Computed values

Within DFT (r2SCAN), a (111)-oriented surface of L12 TiPt3 (thickness t = 13.5 Å) is found to have a density of states N(E) averaged over approximately EF ± 0.2 eV of 0.373 states/eV per atom.

Within optB88-vdW, a (110)-oriented surface of PtAgCuZn (space group Pmm2) (thickness t = 11.2 Å) is found to have a density of states N(E) averaged over approximately EF ± 0.2 eV of 0.384 states/eV per atom.

Within SCAN, rock-salt AlAs (space group Fm-3m) is found to have a density of states N(E) averaged over approximately EF ± 0.2 eV of 0.361 states/eV per atom and an average electron speed at the Fermi level of 7.643 10⁵ m/s.

Within r2SCAN+rVV10, a (100)-oriented surface of ZrTi5N6 (space group C2/m) (thickness t = 12.8 Å) is found to have a density of states N(E) averaged over approximately EF ± 0.2 eV of 0.429 states/eV per atom.

Within DFT (PBE), ordered W0.5Mo0.5GeSi (space group C2/m) is found to have a density of states N(E) averaged over approximately EF ± 0.2 eV of 0.173 states/eV per atom.

A (11-20)-oriented surface of Au2CuSn3 (space group R-3c) (thickness t = 11.1 Å) was studied in DFT (PBEsol) (remark: doubtful), where its density of states N(E) averaged over approximately EF ± 0.2 eV equals 0.474 states/eV per atom.

ordered Hf0.5Ti0.5GaAs (space group C2) was studied in DFT (PBEsol), where its density of states N(E) averaged over approximately EF ± 0.2 eV equals 0.316 states/eV per atom.

Within DFT (r2SCAN), beta-SrSi2 is found to have a density of states N(E) averaged over approximately EF ± 0.2 eV of 0.284 states/eV per atom.

Within LDA+SOC, Ta2CSe (space group Imm2) is found to have a density of states N(E) averaged over approximately EF ± 0.2 eV of 0.176 states/eV per atom and an average electron speed at the Fermi level of 3.203 10⁵ m/s.

Within DFT (PBE), a (100)-oriented surface of orthorhombic PtGe (thickness t = 5.7 Å) (remark: doubtful) is found to have a density of states N(E) averaged over approximately EF ± 0.2 eV of 0.578 states/eV per atom.

Within PW91, InGaNAs (space group P3m1) is found to have a density of states N(E) averaged over approximately EF ± 0.2 eV of 0.346 states/eV per atom.

Within DFT (PBEsol), CoCuSn2 (space group P-3m1) is found to have a density of states N(E) averaged over approximately EF ± 0.2 eV of 0.636 states/eV per atom and an average electron speed at the Fermi level of 5.456 10⁵ m/s.

Within DFT (PBE), a (11-20)-oriented surface of Ge3C (space group P-6m2) (thickness t = 5.4 Å) (remark: doubtful) is found to have a density of states N(E) averaged over approximately EF ± 0.2 eV of 0.264 states/eV per atom.

A (110)-oriented surface of Nb5CN4 (space group I4/m) (thickness t = 4.9 Å) was studied in DFT (r2SCAN), where its density of states N(E) averaged over approximately EF ± 0.2 eV equals 0.451 states/eV per atom.

A sheet of SnCuO2 (space group P4mm) (1 layer) was studied in DFT (LDA) (remark: doubtful), where its density of states N(E) averaged over approximately EF ± 0.2 eV equals 0.264 states/eV per atom.

A (11-20) film of TiS (about 11 Å thick, with O for the outermost S) was studied in DFT (PBEsol), where its density of states N(E) averaged over approximately EF ± 0.2 eV equals 0.532 states/eV per atom.

The (100) surface of CeAgCuGe2 (space group I-4m2) (4.2 Å film) was studied in DFT (PBE) (remark: doubtful), where its density of states N(E) averaged over approximately EF ± 0.2 eV equals 1.274 states/eV per atom.

A (111) film of Ni (about 10 Å thick, with Fe for the outermost Ni) was studied in DFT (PBE), where its density of states N(E) averaged over approximately EF ± 0.2 eV equals 1.337 states/eV per atom, its spin polarization near the Fermi level equals -61.34 % and its maximum atom-resolved spin moment equals 2.468 μB.

Within DFT (PBEsol), the (100) surface of ThCu2Si2 (space group I4/mmm) (6.1 Å film) (remark: doubtful) is found to have a density of states N(E) averaged over approximately EF ± 0.2 eV of 0.669 states/eV per atom.

Within vdW-DF-cx, a (100)-oriented surface of B27 TiSi (thickness t = 9.8 Å) is found to have a density of states N(E) averaged over approximately EF ± 0.2 eV of 0.577 states/eV per atom.

Within DFT (LDA), Hf2Cd (space group I4/mmm) is found to have a density of states N(E) averaged over approximately EF ± 0.2 eV of 0.712 states/eV per atom and an average electron speed at the Fermi level of 3.271 10⁵ m/s.

Within DFT (LDA), a thin (110)-oriented layer of NiAl (~8 Å thick) is found to have a density of states N(E) averaged over approximately EF ± 0.2 eV of 0.517 states/eV per atom.

Within revPBE, a (111) film of Ni3Fe (about 10 Å thick, with Pt for the outermost Ni) is found to have a density of states N(E) averaged over approximately EF ± 0.2 eV of 0.741 states/eV per atom and a maximum atom-resolved spin moment of 3.055 μB.

A nanosheet of NbSe2 (space group P6_3/mmc) (1-layer-thick film) was studied in r2SCAN+rVV10, where its density of states N(E) averaged over approximately EF ± 0.2 eV equals 0.886 states/eV per atom.

The (11-20) surface of TaP (space group P-6m2) (8.3 Å film) was studied in DFT (PBEsol) (remark: doubtful), where its density of states N(E) averaged over approximately EF ± 0.2 eV equals 0.476 states/eV per atom.

bcc In was studied in LDA+SOC, where its density of states N(E) averaged over approximately EF ± 0.2 eV equals 0.471 states/eV per atom and its average electron speed at the Fermi level equals 14.50 10⁵ m/s.

A (010)-oriented surface of ordered PdGe0.5Si0.5 (space group Pmc2_1) (thickness t = 6.2 Å) was studied in DFT (PBE), where its density of states N(E) averaged over approximately EF ± 0.2 eV equals 0.465 states/eV per atom.

The (100) surface of Ni2GeSi (space group P21) (13.8 Å film) was studied in DFT (PBE), where its density of states N(E) averaged over approximately EF ± 0.2 eV equals 0.408 states/eV per atom.

A sheet of TiSeTe (space group R3m) (3 layers) was studied in DFT (LDA) (remark: doubtful), where its density of states N(E) averaged over approximately EF ± 0.2 eV equals 0.488 states/eV per atom.

Within DFT (PBEsol), SnC (space group Pnnm) is found to have a density of states N(E) averaged over approximately EF ± 0.2 eV of 0.100 states/eV per atom.

A (010)-oriented surface of VMoGe4 (space group P2_1/m) (thickness t = 3.4 Å) was studied in DFT (PBE), where its density of states N(E) averaged over approximately EF ± 0.2 eV equals 1.261 states/eV per atom.

A (11-20)-oriented surface of GaBSb2 (space group P3m1) (thickness t = 6.0 Å) was studied in DFT (PBEsol) (remark: doubtful), where its density of states N(E) averaged over approximately EF ± 0.2 eV equals 0.199 states/eV per atom.